Computed values

Calculations on MgV2Pd9 (P4/mmm) with r²SCAN yield a volume of 14.7 Å³ per atom.